Eu₂CdZn intermetallic (space group P4/mmm), at 2 GPa / DFT (PBEsol) (remark: doubtful) / density of states within about 0.2 eV of the Fermi level 1.425 states/eV per atom / mean Fermi velocity 2.064 10⁵ m/s / spin polarisation near the Fermi level 66.36 %
Pt₂MnGa intermetallic (space group Fm3̄m), on the lattice of Co2MnGa / WC / density of states within about 0.2 eV of the Fermi level 0.640 states/eV per atom / mean Fermi velocity 4.231 10⁵ m/s / spin polarisation near the Fermi level -38.74 % / largest spin moment on one atom 3.052 μB
hcp Mg, +1% biaxial strain in the (0001) plane / PW91 / density of states within about 0.2 eV of the Fermi level 0.423 states/eV per atom / mean Fermi velocity 10.03 10⁵ m/s / energy relative to the unstrained cell 0.852 meV/atom / mean in-plane stress, positive in tension 0.638 GPa
Ge2SbGaTe5 (space group P3m1) / MS2 / density of states within about 0.2 eV of the Fermi level 0.278 states/eV per atom
FeB-type MnB (space group Pnma) / DFT (PBEsol) / density of states within about 0.2 eV of the Fermi level 0.490 states/eV per atom / spin polarisation near the Fermi level 27.51 % / largest spin moment on one atom 1.937 μB
NbW intermetallic (space group R3̄m) / DFT (PBE) / density of states within about 0.2 eV of the Fermi level 1.155 states/eV per atom / energy relative to the Cmme structure 460.1 meV/atom
In2O (space group Pn-3m) / RPBE / density of states within about 0.2 eV of the Fermi level 0.570 states/eV per atom
tungsten molybdenum nitride (W₃MoN₄) (space group Pmm2), -0.8% biaxial strain in the (100) plane / DFT (PBE) / density of states within about 0.2 eV of the Fermi level 0.510 states/eV per atom / energy relative to the unstrained cell 3.172 meV/atom / mean in-plane stress, positive in tension -6.143 GPa